{"formula": "lithium tantalate", "sg": "R3c", "case": "LiNbO3 structure, strained along the (10-10) normal, in-plane lattice vectors fixed", "xc": "RPBE", "tensile stress (true) at 1.2% extension [GPa]": 2.23, "tensile stress (true) at 3% extension [GPa]": 4.95, "tensile stress (true) at 4.5% extension [GPa]": 6.43, "tensile stress (true) at 5.2% extension [GPa]": 6.68, "tensile stress (true) at 5.6% extension [GPa]": 6.78, "tensile stress (true) at 6% extension [GPa]": 6.82}
{"formula": "tantalum", "sg": "Im-3m", "case": "stretched along [100] with all other stress components relaxed to a constant 2 GPa hydrostatic tension, stress and strain in excess of their hydrostatic values", "xc": "r2SCAN", "tensile stress (true) at 1% extension [GPa]": 1.31, "tensile stress (true) at 2.5% extension [GPa]": 3.34, "tensile stress (true) at 5% extension [GPa]": 6.53, "tensile stress (true) at 7.5% extension [GPa]": 8.77, "tensile stress (true) at 10% extension [GPa]": 10.7, "tensile stress (true) at 12.5% extension [GPa]": 12.1}
{"formula": "silicon", "sg": "Fd-3m", "case": "under [110] uniaxial tensile stress", "xc": "RPBE", "tensile stress (true) at 1% extension [GPa]": 1.53, "tensile stress (true) at 2.5% extension [GPa]": 3.70, "tensile stress (true) at 5% extension [GPa]": 7.03, "tensile stress (true) at 7.5% extension [GPa]": 9.95, "tensile stress (true) at 10% extension [GPa]": 12.4, "tensile stress (true) at 12.5% extension [GPa]": 14.5}
{"formula": "calcium fluoride", "sg": "Fm-3m", "case": "C1 (fluorite) structure, fully relaxed tensile deformation in the [111] direction", "xc": "PBEsol", "tensile stress (true) at 1% extension [GPa]": 0.84, "tensile stress (true) at 2.5% extension [GPa]": 2.00, "tensile stress (true) at 5% extension [GPa]": 3.58, "tensile stress (true) at 7.5% extension [GPa]": 4.73, "tensile stress (true) at 10% extension [GPa]": 5.45}
{"formula": "nickel monosilicide", "sg": "Pnma", "case": "structure type MnP, lattice parameters b < a < c, [100] tensile test under uniaxial stress conditions", "xc": "RPBE", "remark": "not well converged with the k-mesh, so an early peak may not be real", "tensile stress (true) at 1% extension [GPa]": 1.38, "tensile stress (true) at 1.75% extension [GPa]": 2.24, "tensile stress (true) at 2.1% extension [GPa]": 2.67, "tensile stress (true) at 2.5% extension [GPa]": 3.10, "tensile stress (true) at 2.8% extension [GPa]": 3.22, "tensile stress (true) at 3.1% extension [GPa]": 3.10}
{"formula": "aluminum nitride", "sg": "P6_3mc", "case": "periodically ordered alloy containing 1 In_Al per 8 Al lattice sites, wurtzite phase, neutral Al7InN8 cell with P3m1 symmetry, under uniaxial tensile stress in the [0001] direction", "xc": "r2SCAN", "tensile stress (true) at 1% extension [GPa]": 3.35, "tensile stress (true) at 2.5% extension [GPa]": 8.48, "tensile stress (true) at 5% extension [GPa]": 16.9, "tensile stress (true) at 7.5% extension [GPa]": 24.8, "tensile stress (true) at 10% extension [GPa]": 31.5, "tensile stress (true) at 12.5% extension [GPa]": 36.1}
{"formula": "TiN", "sg": "Fm-3m", "case": "under a constant hydrostatic pressure of 8 GPa, in tension along [100], other stresses relaxed, stress and strain counted from the hydrostatic state", "xc": "r2SCAN", "tensile stress (true) at 1% extension [GPa]": 6.26, "tensile stress (true) at 2.5% extension [GPa]": 14.2, "tensile stress (true) at 5% extension [GPa]": 24.6, "tensile stress (true) at 7.5% extension [GPa]": 32.2}
{"formula": "tungsten disilicide", "sg": "I4/mmm", "case": "C11b crystal, one-dimensional strain along the normal to (110), laterally clamped", "xc": "PBEsol", "remark": "past the first instability in r2SCAN", "tensile stress (true) at 30% extension [GPa]": 41.5}
{"formula": "gallium arsenide", "sg": "F-43m", "case": "periodically ordered alloy containing 1 S_As per 8 As lattice sites, neutral Ga8As7S supercell, space group F-43m, uniaxial tension along [111], all other stress components relaxed", "xc": "PBEsol", "tensile stress (true) at 12.8% extension [GPa]": 9.47, "tensile stress (true) at 13.1% extension [GPa]": 9.34, "tensile stress (true) at 13.4% extension [GPa]": 9.25, "tensile stress (true) at 13.8% extension [GPa]": 9.01, "tensile stress (true) at 15% extension [GPa]": 8.79}
{"formula": "niobium nitride", "sg": "Fm-3m", "case": "under [100] uniaxial tensile stress", "xc": "PBEsol", "remark": "in r2SCAN the structure is unstable, or nearly so, even before it's strained", "tensile stress (true) at 1% extension [GPa]": 6.45, "tensile stress (true) at 2.5% extension [GPa]": 14.2, "tensile stress (true) at 5% extension [GPa]": 23.3, "tensile stress (true) at 7.5% extension [GPa]": 28.3, "tensile stress (true) at 10% extension [GPa]": 31.1, "tensile stress (true) at 12.5% extension [GPa]": 31.9}
{"formula": "La2O3", "sg": "P-3m1", "case": "A-type structure, in tension along [0001], other stresses relaxed", "xc": "r2SCAN", "tensile stress (true) at 1% extension [GPa]": 0.92, "tensile stress (true) at 2.5% extension [GPa]": 2.32, "tensile stress (true) at 5% extension [GPa]": 4.70, "tensile stress (true) at 7.5% extension [GPa]": 7.01, "tensile stress (true) at 10% extension [GPa]": 9.06, "tensile stress (true) at 12.5% extension [GPa]": 10.6}
{"formula": "indium phosphide", "sg": "F-43m", "case": "under [221] uniaxial tensile stress", "xc": "RPBE", "tensile stress (true) at 1% extension [GPa]": 0.87, "tensile stress (true) at 2.5% extension [GPa]": 2.14, "tensile stress (true) at 5% extension [GPa]": 4.09, "tensile stress (true) at 7.5% extension [GPa]": 5.79, "tensile stress (true) at 10% extension [GPa]": 7.21, "tensile stress (true) at 12.5% extension [GPa]": 8.32}
{"formula": "aluminum", "sg": "Fm-3m", "case": "under [110] uniaxial tensile stress", "xc": "RPBE", "tensile stress (true) at 15% extension [GPa]": 4.50, "tensile stress (true) at 16.2% extension [GPa]": 4.44, "tensile stress (true) at 17.5% extension [GPa]": 4.31}
{"formula": "TaN", "sg": "P-6m2", "case": "WC-type structure, in uniaxial strain normal to (10-10), lateral lattice held", "xc": "RPBE", "tensile stress (true) at 18% extension [GPa]": 56.7, "tensile stress (true) at 21% extension [GPa]": 55.3}
{"formula": "gallium nitride", "sg": "P6_3mc", "case": "wurtzite, [2-1-10] tension at a fixed hydrostatic pressure of 8 GPa, other stress components relaxed, stress and strain relative to the hydrostatic state", "xc": "RPBE", "tensile stress (true) at 1% extension [GPa]": 2.75, "tensile stress (true) at 2.5% extension [GPa]": 6.67, "tensile stress (true) at 5% extension [GPa]": 12.7, "tensile stress (true) at 7.5% extension [GPa]": 18.0, "tensile stress (true) at 10% extension [GPa]": 22.6, "tensile stress (true) at 12.5% extension [GPa]": 26.5}
{"formula": "Si3N4", "sg": "P63/m", "case": "β-Si3N4-type structure, in tension along [10-11], other stresses relaxed", "xc": "PBEsol", "tensile stress (true) at 1% extension [GPa]": 3.02, "tensile stress (true) at 2.5% extension [GPa]": 7.64, "tensile stress (true) at 5% extension [GPa]": 15.4, "tensile stress (true) at 7.5% extension [GPa]": 23.2, "tensile stress (true) at 10% extension [GPa]": 30.9, "tensile stress (true) at 12.5% extension [GPa]": 38.2}